compound & functional & r$_{max}$(Ti–I), adsorbate-internal bonds [Å] \\
\hline
surface-bound Ti(CH$_3$)I$_3$ on aluminum-terminated Al$_3$Ti(110) & rev-vdW-DF2 & 2.89 \\